DFT results

bare W(110), reaction [C2H3O2]* + Ru(EtCp)2 → EtCp* + [C2H3O2]Ru(EtCp)* (Ru(EtCp)2 = bis(ethylcyclopentadienyl)ruthenium) at a full inhibitor layer of acetic acid (bound by AcOH → C2H3O2* + ½ H2; 7.4 per nm²), less one molecule per cell,, 1.48 nm² cell, gas at 10 Pa by transition-state theory on r²SCAN+rVV10 (remark: not checked against measurements; from a constrained structure, not a true saddle; the final products' energy is unknown; with estimated vibrations) -> log10(net TOF / s⁻¹) at 150 °C, without competing reactions -74.4, log10(net TOF / s⁻¹) at 250 °C, without competing reactions -60.5, log10(net TOF / s⁻¹) at 350 °C, without competing reactions -51.1
amorphous phase of ZrO2, reaction Zr-O + HCl → Zr-Cl + H-O of one molecule with one Zr-O bond, one representative bond, d(Zr–O) = 2.18 Å, forming ∠Zr–O–Zr = 102° and 103°, attacked Zr bound to 7 O, leaving O to 3 Zr by rev-vdW-DF2 on r²SCAN+rVV10 geometries (remark: the same calculation in r2SCAN+rVV10 missed its lab check on reaction energies; a learned potential made the glass; other bonds change too; the search is unsure in glasses with a metal; the molecule splits at another bond first; the attacked bond doesn't fully break) -> ΔEr with respect to the isolated gas molecule and the empty glass host (exothermic if < 0) 1.05 eV
atomically adsorbed hydrogen on bare β-Si3N4(0001), surface coverage 0.67 /nm² by ωB97M-V//r²SCAN+rVV10 (remark: not checked against measurements; the surface is metastable, as it has a lower form) -> electronic adsorption energy ΔE_ads, exothermic negative -3.23 eV, energy of adsorption from half an isolated H2 molecule -0.87 eV
extra bismuth atom in organosilicate glass (SiCOH) in which every Si bears one methyl group, EF − E_VBM = Eg/2 by DD-PBE0 on r²SCAN geometries (remark: not checked against measurements; the glass is a bond-switching model) -> q of the most stable charge state 0.00 e
Co_2 cluster on the clean Ti-terminated TiN(111) surface, most stable structure located, not reacted with the substrate by r²SCAN+rVV10 (remark: this method missed its lab check; the slab's magnetism may be an artefact; its magnetic state differs between methods; the reference is hcp Co, though this method puts fcc lower) -> energy per atom above the bulk-metal reference 0.60 eV
the reaction SiBr3N(CH3)2* → N(CH3)2* + SiBr3* on Si-terminated NbSi2(10-12) by optB88-vdW//rev-vdW-DF2 (remark: the same calculation in rev-vdW-DF2 missed its lab check) -> Ea from the adsorbed reactant 1.07 eV, ETS relative to the gas-phase reactant 0.21 eV
amorphous HfO2 with 6.7 OH per nm², H2O adsorbed on a full inhibitor layer of butylamine (bound by BuNH2 + OH* → C4H10N* + H2O; 4.2 per nm²), 1.19 nm² cell, gas at 10 Pa by transition-state theory on r²SCAN+rVV10 (remark: this method missed its lab check on layers' densities and losses; one patch of a glass that a learned potential made) -> common logarithm of the fraction of sites occupied by the intact molecule at equilibrium at 250 °C, disregarding reactions -4.4
BN in F-43m, As on B's site, charge +1, 1 unpaired electron, no free-carrier scattering, 1e20 defects/cm³ by HSE06 (partly with r²SCAN force constants) + T-matrix and Boltzmann transport (remark: the same calculation in r2SCAN missed its lab check on dopants that give free carriers; the defect's scattering is probably a little low; leaves out scattering by the defect's spin or reorientation; from a small supercell, whose images affect the defect strongly) -> relative reduction in κph (300 K) 64 %, defect contribution to the thermal resistivity at 300 K 1.9 m K/kW
Mg segregant at the Ti-terminated Cu(111)/TiN(111) coincidence interface, 1 solute per 0.66 nm², 4:3 surface unit cell match, twist angle 30°, TiN strain -2.4% and -2.4% by r2SCAN meta-GGA (remark: not checked against measurements; an idealized interface, with no sites tried inside the TiN; the conductor would break within itself first) -> ΔE_seg (free surface) for a solute moving from a bulk Cu substitutional site onto the TiN fracture surface, negative if bound -0.25 eV
single Re atom on freestanding pristine monolayer 1H-TaS2 by r²SCAN+rVV10 on rev-vdW-DF2 geometries (remark: this method missed its lab check; a second code binds it more weakly; noisy, as this method makes the sheet falsely magnetic) -> E_sheet + E_free atom − E_sheet+atom at the most stable site 5.55 eV, energy at the penetration transition state, referenced to the free atom -2.58 eV
MFM capacitor at 0 V (ferroelectric: tetragonal P4mm BaTiO3 (001), both electrodes: Cr (001)), 16 cation planes thick, ending in TiO2 below and BaO above, bcc Cr strained to fit the film, single domain, polarized away from the top interface, reached by spontaneous reversal from the opposite polarity by PBEsol on r²SCAN+rVV10 geometries (remark: the same calculation in HSE06 missed its lab check; carriers spilled into the film in r2SCAN+rVV10, so barriers and fields reflect a pinned band edge, not the interface) -> electron injection barrier at the electrode from which the polarization points away -0.52 eV, n-type Schottky barrier with polarisation pointing towards the interface 0.01 eV, p-type SBH (polarization away from the interface) 2.35 eV, p-type Schottky barrier with polarisation pointing towards the interface 1.82 eV
bare MgO(100), reaction Mg(acac)2* + 2 H* (on O) → Mg vacancy holding 2 H + Mg(acac)2(g) at a top Mg atom (originally bonded to 5 O), 1.41 nm² cell by ωB97M-V//r²SCAN+rVV10 (remark: not checked against measurements; a state may be metastable; crowded by its periodic images) -> E_des of the etch product 2.68 eV